- β-Mg2P2O7 in C2/m, (11-1) surface, ending in half a plane of O over half a plane of O and P, from the bulk band edges: HSE ionisation energy 10.14 eV
- Al2WO6(110) in P42/mnm, O (out of 3 O) termination above 2 O (out of 3 O) and Al4W2O6: r²SCAN perpendicular relaxation of the outermost oxygen atoms away from the slab's central plane 0.10 Å
- Cu2CdGeSe3S(010) in Cm, CuSe termination above CdGeSeS, from the bulk band edges: r²SCAN ionisation energy 5.32 eV
- rhombohedral DyOF, C_O defect: r2SCAN with HSE06 band edges (remark: further charges may be stable) unpaired-electron count n_unp at a net charge of +4 0.00, unpaired-electron count n_unp at a net charge of +2 2, unpaired-electron count n_unp at a net charge of +1 1, unpaired-electron count n_unp at a net charge of 0 2, unpaired-electron count n_unp at a net charge of -1 1, unpaired-electron count n_unp at a net charge of -2 0.00
- alpha-quartz SiO2 in P3221, Ga on Si's site next to interstitial Li: r²SCAN (remark: Ga_Si–Li_i(-2) can rearrange into a lower defect; the host may rearrange around Ga_Si–Li_i(-2); some electrons of Ga_Si–Li_i(-2) may be the host's own; Ga_Si–Li_i can rearrange into a lower defect; the host may rearrange around Li_i(-1)) pair binding energy (positive means attraction) for Ga_Si^{-} + Li_i^{-} -> (Ga_Si-Li_i)^{2-} 0.25 eV
- BaSm2PtO5 in P4/mbm, Zr_Sm defect: r2SCAN with HSE06 band edges non-4f unpaired-electron count for net charge +1 0.00, non-4f unpaired-electron count for net charge 0 1, non-4f unpaired-electron count for net charge -3 0.00
- NbNiB2(001) in Pnma, B termination above Nb: r²SCAN perpendicular relaxation of the outermost boron atoms away from the slab's central plane -0.06 Å
- Li2Pt(IO3)6 in P3, Pt_Li defect, at (x, y, z) = (1/3, 2/3, 0.45), Wyck. 1b, with the crystal's decomposition products as atomic reservoirs: r2SCAN with HSE06 band edges (remark: further charges may be stable) formation energy E_f of the defect with charge +3 for a Fermi level at the top of the valence band -2.25 eV, formation energy E_f of the defect with charge +2 for a Fermi level at the top of the valence band -0.81 eV, formation energy E_f of the defect with charge +1 for a Fermi level at the top of the valence band 0.75 eV
- Ti2VAl3 in Cmmm, (110) surface, ending in half a plane of Al over V: r²SCAN vacuum work function 4.11 eV
- ilmenite MgSnO3(01-12), 2 O termination above MgSn: r²SCAN perpendicular relaxation of the outermost oxygen atoms away from the slab's central plane -0.03 Å
- CuInSnSe4 in I-4, (001) surface, ending in 2 Se over CuIn, from the bulk band edges: r2SCAN+rVV10 ionisation energy 5.53 eV
- Cd4Te3S in Pmn21, Te_Cd defect, 2a site (0, 0.83, 0.46), most favorable growth conditions for the defect: r2SCAN+rVV10 with HSE06 band edges formation energy E_f of the defect with charge +2 for a Fermi level at the top of the valence band 0.71 eV, formation energy E_f of the defect with charge +1 for a Fermi level at the top of the valence band 0.85 eV, formation energy E_f of the defect with charge 0 for a Fermi level at the top of the valence band 1.45 eV, formation energy E_f of the defect with charge -1 for a Fermi level at the top of the valence band 2.89 eV, formation energy E_f of the defect with charge -2 for a Fermi level at the top of the valence band 4.36 eV
- SrLaGaO4 in I4mm, O vacancy, site 4b at 0 0.5 0.15: r2SCAN with HSE06 band edges (remark: further charges may be stable) (2+/+) charge transition level above the VBM 3.16 eV, (2+/+) charge transition level below the CBM 1.62 eV, (+/0) charge transition level above the VBM 3.33 eV, (+/0) charge transition level below the CBM 1.46 eV
- sphalerite ZnSe, Zn_i defect, at the chemical potential limit most favorable to the defect: r2SCAN with HSE06 band edges (remark: further charges may be stable) formation energy E_f of the defect with charge +2 for a Fermi level at the top of the valence band -0.74 eV, formation energy E_f of the defect with charge +1 for a Fermi level at the top of the valence band 1.22 eV, formation energy E_f of the defect with charge 0 for a Fermi level at the top of the valence band 3.10 eV
- baddeleyite (ZrO2), Sr_Zr-Nb_Zr: HSE (remark: shallow levels aren't counted) lowest stable q -3 e
- TiFeP(100) in Pnma, a half-occupied layer of Ti termination above Ti and, on the other side, a half-occupied layer of Ti termination above Fe: r²SCAN surface energy γ̄ (mean of top and bottom surfaces) 2.49 J/m², half the trace of the mean surface stress tensor (tensile positive) 0.0 N/m
- NpSeBr in Pmmn: r2SCAN+rVV10 layer height h from lowest to highest nucleus 6.39 Å, interlayer distance in the bulk crystal 7.82 Å, shortest interatomic distance between layers 3.87 Å
- Zn2TeSe in P-4m2, Al_Zn defect: HSE (+/0) charge transition level above the VBM 1.97 eV, (+/0) charge transition level below the CBM 0.02 eV
- orthorhombic LaTaO4, F_O defect, 4a (0, 0.34, 0.78): r2SCAN with HSE06 band edges (remark: further charges may be stable; The perfect crystal gains by a distortion that a defect or a carrier set off in another calculation, so it is probably unstable at 0 K, and these numbers are for the undistorted form) unpaired-electron count n_unp at a net charge of +1 0.00, unpaired-electron count n_unp at a net charge of 0 1
- Sr3Cu2Ga4(001) in C2/m, Ga termination above Sr: r²SCAN mean of the two principal surface stresses (tension positive) 0.4 N/m
- 4H-SiC in P63mc, F_C-C_Si: HSE (remark: shallow levels aren't counted) maximum stable charge 3 e, lowest stable q -3 e
- inverse perovskite Sr3SnO(110), a half-occupied layer of Sr termination above SrSnO: r2SCAN+rVV10 vacuum work function 1.84 eV
- Ba8Al10O5(BO3)12 in P-1, Be_B defect, 2i site at (0.32, 0.15, 0.09), under the growth conditions most favorable for the defect: r2SCAN with HSE06 band edges (remark: further charges may be stable) formation energy with the Fermi level at midgap 0.56 eV
- Cu2CdSiSe2S2 in C2, V_S defect: r2SCAN with HSE06 band edges (2+/0) charge transition level above the VBM 0.22 eV, (2+/0) charge transition level below the CBM 1.65 eV, (0/-) charge transition level above the VBM 1.74 eV, (0/-) charge transition level below the CBM 0.12 eV